First-principles data

crystal  system  method  remark  result
the aqueous cleavage of the In-O bond of InF2(H2O)-OIn(OH)2(H2O) (a cluster model of In2O3) by F⁻  3 further explicit waters, etchant at 1 mol/L, a path on which the metal first binds the new group  ωB97M-V/C-PCM//B3LYP-D4  this method missed its lab check; includes the metal's uptake of water; the metal may hold too few waters; forms with a further bridge, which can be much lower, were left out  ΔG(separated reactants → reactant complex) at 25 °C -83.8 kJ/mol; Gibbs free energy of the first transition state (In-F bond formation) relative to the separated reactants at 25 °C -64.4 kJ/mol; relative Gibbs energy ΔG of the intermediate (bond uncleaved, incoming non-water group bound to the metal, 25 °C, separated reactants as zero) -120.4 kJ/mol; G_rel(TS2) at 25 °C (In–O bond rupture, isolated reactants = 0) -61.3 kJ/mol; Gibbs free energy of the product complex relative to the separated reactants at 25 °C -58.8 kJ/mol
diamond cubic silicon  Mo_Si  DD-RSH-CAM  -  nearest-neighbour Mo–Si distance, charge state 0 2.42 Å; off-center distance of the Mo dopant, charge state 0 0.17 Å
gas-phase ligand exchange Al(CH3CH(CH3)O)(CH3)2 + Si2H6 → AlH(CH3CH(CH3)O)(CH3) + CH3SiH2SiH3  -  r²SCAN-D4//ωB97X-D3(BJ)  not checked against measurements  reaction enthalpy ΔHr (298 K) 6.7 kJ/mol
an isolated pair of neutral Xe and Bi atoms  lowest electronic state found, classical scattering by the repulsive part of the potential, by centre-of-mass energy  scalar-relativistic PBE0  not checked against measurements  σMT(E = 100 eV) 6.64 Å²; σMT(E = 300 eV) 4.20 Å²; σMT(E = 1000 eV) 2.41 Å²; σMT(E = 3000 eV) 1.33 Å²
gaseous RuCl2(OH)⁻  quintet, anion of: dichloro(hydroxo)ruthenium  r²SCAN-D4//ωB97X-D3(BJ)  the singlet is spin-contaminated, so the true gap may differ much  electronic energy of the singlet state with respect to the quintet state 0.59 eV
N on O's site in amorphous In-Ga-Zn oxide (In:Ga:Zn = 3:1:2)  at an O site originally bonded to In at 2.10 Å, In at 2.18 Å, In at 2.21 Å, In at 2.27 Å, Fermi level at the conduction band minimum, against ½N2 and ½O2  HSE06 (relaxed in HSE06)  a learned potential made the glass; not checked against measurements, and a related check on crystals missed; one site in one model; includes a lasting rearrangement of the glass  E^f (q = +1) 5.33 eV
one absorbed water molecule (undissociated or split into a hydroxyl pair) in amorphous InGaZnO4 at a reduced mass density of 5.53 g/cm³  mean over sites beside voids  HISS  a learned potential made the glass; not checked against measurements, and a related check on crystals missed  total energy of the two-hydroxyl configuration minus that of the molecular configuration -0.45 eV
cleavage of the Si–O bond by HF in water for the SiF3-OSiF3 cluster model of SiO2  3 further explicit waters, etchant at 1 mol/L, associative path  r²SCAN-D4/SMD//B3LYP-D4  this method missed its lab check; no saddle was found, so a constrained structure stands in for it  Gibbs free energy change from the isolated reactants to the third transition state (coupled Si-O cleavage and H transfer) at 25 °C 2.0 kJ/mol